crystal; symmetry; system; functional; remark; formation enthalpy [eV/atom]
CoPd₂PtNi₈B₄; Cm; -; HSE06; doubtful: it includes the strain energy of another functional's geometry; -0.21
Sc₂CrF₈; C2/m; -; HSE06; -; -3.76
Ba2CrNbO6; Fm-3m; -; HSE06; not the ground state; -2.94
SnGeSe4; P-42c; -; HSE06; -; -0.33
PtNi₃Si₄; P2₁/m; -; LDA; doubtful: it includes the strain energy of another functional's geometry; -0.60
V₂Fe₄Ni₅Pt; I4mm; -; SevenNet-0 (machine-learned potential); -; -0.12
CaZnIn; P-62m; -; HSE06; doubtful: it includes the strain energy of another functional's geometry; -0.29
Cd₂OS; Cm; -; r2SCAN; -; -0.96
Ta₄CoP; P4/mcc; -; BEEF-vdW; doubtful: it includes the strain energy of another functional's geometry; -0.44
ThNAt; P4/nmm; ultrathin sheet, number of layers: 1; MS0; doubtful: it includes the strain energy of another functional's geometry; -1.83
VRh₄Pt₄; I4/mmm; -; HSE06; doubtful: it includes the strain energy of another functional's geometry; -0.36
HfAgAu₃; Amm2; -; PBEsol; doubtful: it relaxed to a cell whose proportions differ from the given one's by over 8%; -0.31
Sr3Al2SnO9; P-3m1; -; r2SCAN; -; -2.75
NbMoCr3C2; Cm; -; PBEsol; -; -0.20
CaRu2SO5; Cm; -; LDA; doubtful: it includes the strain energy of another functional's geometry; -1.63
CaAu₂Zn₂Ga₂; R-3m; -; optB88-vdW; doubtful: it includes the strain energy of another functional's geometry; -0.40
Cs₂GeBr₃Cl₂I; Cm; -; LDA; doubtful: it includes the strain energy of another functional's geometry; -1.43
Ca₂Y₄Au₄ZnAgIn₆; Imm2; -; PET-MAD-S 1.6 (machine-learned potential); -; -0.74
Ba2Pt2Al; R-3m; -; SCAN+rVV10; doubtful: it includes the strain energy of another functional's geometry; -0.93
CaZn7O8; P3m1; -; WC; -; -1.70
YScAlIn₃Te₆; C2; -; LAK; doubtful: it includes the strain energy of another functional's geometry; -0.73
MgLaSn; I4/mmm; -; SOGGA; doubtful: it includes the strain energy of another functional's geometry; -0.65
Ba₂SrBi₂; P-3m1; -; RPA@r2SCAN; doubtful: it includes the strain energy of another functional's geometry; -1.06
AuSnBi; R3; -; HSE06; doubtful: it includes the strain energy of another functional's geometry; 0.04